DFT results

r2SCAN run on Er2Ru2Sn [C2/c] finished: E_f = -0.56 eV/atom
HSEsol run on Cs₂₄Sn₇As₂Te₂₃ [P1] finished: E_f = -0.96 eV/atom
r2SCAN+U run on Ca₅Mo₄O₁₆(AsO₄) [I4₁/a] finished: E_f = -2.52 eV/atom
r2SCAN run on NbCu₂Hg₆ [Immm] finished: E_f = 0.21 eV/atom
r2SCAN+rVV10 run on SiO₂ [Cmc2₁] finished: E_f = -3.02 eV/atom; vs observed: SiO2 (amorphous, glass): formation enthalpy = -903.49 kJ/mol, or -3.1213 eV/atom
HSE06+D3 run on LaAlAs₂ [I4̄2d] finished: E_f = -0.99 eV/atom
r2SCAN run on Pt₂FeAl [I4/mmm] finished: E_f = -0.69 eV/atom
r2SCAN+D4 run on AgPt₄Te₄ [P3̄m1] finished: E_f = -0.27 eV/atom
r2SCAN run on tetragonal BaC2 [I4/mmm] finished: E_f = -0.09 eV/atom; vs observed: formation enthalpy = -18 kcal/mol, or -0.26 eV/atom (298 K)
r2SCAN run on PdSbSe [P2₁3] finished: E_f = -0.44 eV/atom
r2SCAN run on ordered In₀.₅Al₀.₅F₂ [I4/mcm] finished: E_f = -3.17 eV/atom
r2SCAN+rVV10 run on vacancy-ordered double perovskite K2TiCl6 [Fm-3m] finished: E_f = -2.15 eV/atom; vs observed: formation enthalpy = -1747 kJ/mol, or -2.012 eV/atom
r2SCAN+rVV10 run on Cs2MgTe2 [Ibam] finished: E_f = -1.29 eV/atom
r2SCAN+rVV10 run on K₂PdAs₂ [Cmcm] finished: E_f = -0.59 eV/atom
r2SCAN run on MgZrZn4 [F-43m] finished: E_f = -0.15 eV/atom
r2SCAN+U run on pyrochlore Ca₂Ru₂O₇ finished: E_f = -1.90 eV/atom
r2SCAN run on Zn₂PtO₄ [P2/c] finished: E_f = -1.23 eV/atom
HSE06 run on Sn2Nb2O7 [C2/m] finished: E_f = -2.12 eV/atom
r2SCAN+rVV10 run on Cu7S4 [Pnma] finished: E_f = -0.23 eV/atom
r2SCAN run on ordered Mg₀.₅Cd₀.₅Zr₈C₄Te₃ [Pm] finished: E_f = -0.92 eV/atom
r2SCAN+rVV10 run on Ni4Cu4Bi3Sb [Fm-3m] finished: E_f = 0.02 eV/atom
r2SCAN+rVV10 run on Sn5O6 [P21/c] finished: E_f = -1.56 eV/atom
r2SCAN+rVV10 run on ordered In₀.₅Ga₀.₅Te [C2/c] finished: E_f = -0.41 eV/atom
r2SCAN run on Zr3Re5Be [R-3] finished: E_f = -0.40 eV/atom